Simulation summary

[rev-vdW-DF2] reaction Ti(CH3)2Cp2(g) + Si2H6(g) → TiSi2(s) + 2 CpH(g) + 1/2 C2H4(g) + 2 H2(g) + CH4(g) (remark: this method missed its lab check, putting depositions too far uphill): electronic reaction energy = -0.47 eV, reaction free energy with each gas at 1 bar (200 °C) = -2.60 eV, reaction free energy with each gas at 1 bar (300 °C) = -3.03 eV, reaction free energy with each gas at 1 bar (400 °C) = -3.46 eV
[RPBE//rev-vdW-DF2] reaction Cu(P(CH3)3)Cp(g) + 1/2 Al(C2H5)3(g) → Cu(s) + 1/2 Al(C2H5)2Cp(g) + 1/2 CpH(g) + P(CH3)3(g) + 1/2 C2H4(g) (remark: this method missed its lab check, putting depositions too far uphill): electronic reaction energy = -0.02 eV, reaction free energy with each gas at 1 bar (200 °C) = -0.68 eV, reaction free energy with each gas at 1 bar (300 °C) = -0.80 eV, reaction free energy with each gas at 1 bar (400 °C) = -0.92 eV
[r2SCAN+rVV10//rev-vdW-DF2] the reaction Ir(MeCp)(chd)(g) + 41/3 O2(g) → Ir(s) + 12 CO2(g) + 25/6 H2(g) + 10/3 H2O(g), chd: 1,3-cyclohexadiene (remark: this method missed its lab check, putting depositions too far uphill): electronic reaction energy = -55.20 eV, reaction free energy with each gas at 1 bar (200 °C) = -58.25 eV, reaction free energy with each gas at 1 bar (300 °C) = -58.80 eV, reaction free energy with each gas at 1 bar (400 °C) = -59.38 eV
[r2SCAN+rVV10//rev-vdW-DF2] reaction NiCp2(g) + 5/16 (CH3)3CNH2(g) → Ni(s) + 35/16 CpH(g) + 5/16 HCN(g) (remark: this method missed its lab check, putting depositions too far uphill): electronic reaction energy = 0.93 eV, reaction free energy with each gas at 1 bar (200 °C) = -0.04 eV, reaction free energy with each gas at 1 bar (300 °C) = -0.22 eV, reaction free energy with each gas at 1 bar (400 °C) = -0.40 eV
[optB88-vdW//rev-vdW-DF2] the reaction Sc(Me-amd)Cp2(g) + SiH3Cl(g) → ScSi(s) + 5/2 CpH(g) + 3/2 HCN(g) + 9/4 H2(g) + 1/4 N2(g) + HCl(g), Me-amd: N,N'-dimethylacetamidinate (remark: this method missed its lab check, putting depositions too far uphill): electronic reaction energy = 6.76 eV, reaction free energy with each gas at 1 bar (200 °C) = 2.59 eV, reaction free energy with each gas at 1 bar (300 °C) = 1.84 eV, reaction free energy with each gas at 1 bar (400 °C) = 1.10 eV
[RPBE//rev-vdW-DF2] reaction Cu(hfac)(cod)(g) + 1/2 [AlCl3]2(g) + 10 H2(g) → CuAl(s) + cod(g) + CH3CCH(g) + C2H4(g) + 3 HCl(g) + 2 H2O(g) + 6 HF(g), cod: 1,5-cyclooctadiene, hfac: hexafluoroacetylacetonate (remark: this method missed its lab check, putting depositions too far uphill): electronic reaction energy = -1.28 eV, reaction free energy with each gas at 1 bar (200 °C) = -3.17 eV, reaction free energy with each gas at 1 bar (300 °C) = -3.78 eV, reaction free energy with each gas at 1 bar (400 °C) = -4.36 eV